First-principles data

| Crystal | Space group | Functional | Result |
|---|---|---|---|
| ZrPtAgIn | F-43m | DFT-r2SCAN | volume-normalised absorption cross-section of a small spherical particle in water over 400–700 nm 12 μm²/μm³; volume-normalised absorption cross-section of a small spherical particle in water over 700–1350 nm 3.6 μm²/μm³ |
| hexagonal AlMgLa3S7 | P6_3 | r2SCAN + SOC | SO split-off energy 0.13 eV; spin-splitting energy ΔE (VB) 3 meV; spin-splitting parameter α of the valence band 0.10 eV Å; CB spin splitting 0.00 meV |
| Ag5Se | P-62m | DFT-r2SCAN | electronic DOS at the Fermi energy 0.18 per eV per atom |
| C19H15N3O | P-1 | r2SCAN+rVV10 | hole eff. mass (16° from ab-plane normal) 6.1 m0; mh at 13° to [100] 38 m0 |
| SrCaPo2 | R-3m | r2SCAN+rVV10 | electron effective mass in the ab plane 0.36 m0; electron effective mass along c 0.35 m0 |
| monoclinic AlBi2Se4Br | C2/m | r2SCAN+rVV10 | intralayer electron effective mass 0.29 m0; electron density-of-states effective mass 0.53 m0; Nc at 300 K 9.8e+18 cm⁻³; gap to the next-higher conduction band 0.65 eV; effective mass of holes 0.73 m0; hole effective mass parallel to the layers 0.55 m0 |
| orthorhombic TaAgS3 | Pnma | DFT-HSE06 | calculated E_gap 1.35 eV |
| tetragonal In4Mg15Ca | P4/mmm | DFT-r2SCAN | ħω_p (intraband, unscreened) 5.56 eV; unscreened plasma energy (minimum over polarisation directions) 4.66 eV; lowest-energy plasmon 11.14 eV; quasi-static Q_LSPR (−ε1/ε2) at 633 nm 1.7; absorptance averaged over the solar spectrum in the opaque limit 16 %; daylight transmittance of a 10 nm film 19 % |